Simulation summary

YSc3O6 (space group Ia-3, cubic), oxygen vacancy (V_O) by DD-RSH-CAM (remark: further charges may be stable) → transition level above valence band (+2/+1) 4.19 eV, transition level below conduction band (+2/+1) 2.88 eV, transition level above valence band (+1/0) 5.06 eV, transition level below conduction band (+1/0) 2.00 eV
SrGaAlS4 (space group P4/nbm), F on S's site by r2SCAN with HSE06 band edges → transition level above valence band (+1/0) 2.80 eV, transition level below conduction band (+1/0) 0.94 eV, transition level above valence band (0/-1) 2.89 eV, transition level below conduction band (0/-1) 0.86 eV
Mg2InPN4 (space group Pmn2_1, orthorhombic), antisite indium on the nitrogen sublattice (In_N), on the 4b lattice site at 0.21, 0.82, 0.1 by r2SCAN with HSE06 band edges (remark: further charges may be stable) → zero phonon line (electron capture at charge +3) 1.81 eV, relaxation energy (electron capture at charge +3) 0.54 eV, mean phonon energy (electron capture at charge +3) 62 meV, lower bound on the Huang Rhys factor (electron capture at charge +3) 8.8, classical barrier to nonradiative capture (electron capture at charge +3) 0.73 eV, emission peak if radiative (electron capture at charge +3) 1.26 eV
BaCuScS3 (space group Cmcm, orthorhombic), fluorine-for-sulfur substitution (F_S), Wyckoff 4c, x = 0, y = 0.94, z = 0.25, in the chemical potential limit that most favors the defect by r2SCAN with HSE06 band edges → formation energy with Fermi level in mid gap 1.21 eV
ZnIr2S4(100) (space group Fd-3m, cubic), terminated by half a layer of Zn over 2 S, from the bulk band edges by HSE06 → ionization energy 5.79 eV
Ca5Ga2Sb6(100) (space group Pbam, orthorhombic), terminated by Ca (out of CaGa) over Ga (out of CaGa) and Sb, from the bulk band edges by HSE06 → ionization energy 2.56 eV
InCrTe4 (space group C2/m, monoclinic) by r2SCAN+rVV10 → nearest neighbours (Cr–Te) 2.75 Å, nearest neighbours (In–Te) 2.94 Å
Mg2SnGeN4 (space group Pmn2_1, orthorhombic), germanium vacancy (V_Ge), assuming phase equilibrium with the bulk decomposition products by r2SCAN with HSE06 band edges → formation energy with Fermi level at valence band top (charge -2) 11.14 eV, formation energy with Fermi level at valence band top (charge -3) 14.81 eV